Q: What does rev-vdW-DF2 give for scandium iridium ruthenium arsenide (ScIrRuAs$_{2}$) (F222) (remark: doubtful: it includes the strain energy of another functional's geometry)?
A: The energy relative to the composition-weighted average of ScRu$_{2}$As$_{2}$ and ScIr$_{2}$As$_{2}$ in their I4/mmm forms is -15.40 meV/atom.